Simulation summary

Task: estimate the r2SCAN, intrinsic part, bands filled at 300 K result for Ca3Ag4 (No. 148).
Answer: unconventional spin Hall conductivity (r²SCAN, spin polarisation along the spin flow) 73 ħ/e S/cm and intrinsic spin Hall conductivity calculated with r²SCAN -115 ħ/e S/cm

Q: What does r2SCAN, intrinsic part, bands filled at 300 K give for Y2Th (No. 166)?
A: The unconventional spin Hall conductivity (r²SCAN, spin polarisation along the spin flow) is 151 ħ/e S/cm and the intrinsic spin Hall conductivity calculated with r²SCAN is 239 ħ/e S/cm.